[r2SCAN] BaO8P2Pt in C2/m: mean Ba Bader volume = 24.9 Å³, mean Pt Bader volume = 12.0 Å³, mean P Bader volume = 2.9 Å³, mean O Bader volume = 14.7 Å³
[r2SCAN] MgB2S4O16 in C2/c: hole effective mass at 15° from the normal to the ab plane = 16 m_0, hole band mass in a direction inclined at 15° to [100] = 49 m_0
[r2SCAN+rVV10] NiIrTe4 in P2/m: interband contribution to ε_2 at 0.5 eV = 42, interband contribution to ε_2 at 0.75 eV = 38, interband contribution to ε_2 at 1 eV = 36, interband contribution to ε_2 at 1.25 eV = 29, interband contribution to ε_2 at 1.5 eV = 25, interband contribution to ε_2 at 2 eV = 21
[r2SCAN] Ga3La2Pd in Fmmm: interband contribution to ε_2 at 0.5 eV = 72, interband contribution to ε_2 at 0.75 eV = 46, interband contribution to ε_2 at 1 eV = 25, interband contribution to ε_2 at 1.25 eV = 21, interband contribution to ε_2 at 1.5 eV = 17, interband contribution to ε_2 at 2 eV = 13
[r2SCAN] Au2F in C2: interband contribution to ε_2 at 3 eV = 9.6, interband contribution to ε_2 at 5 eV = 7.4
[r2SCAN] strontium disulfate (SrS2O7) in P-1: E_g (r2SCAN, no SOC) = 6.36 eV
[HSE06] BiGeO6Sb in P-31c: calculated band gap = 3.73 eV
[r2SCAN+rVV10] CaSbTe2F in P4/nmm: mean atomic volume = 26.7 Å3/atom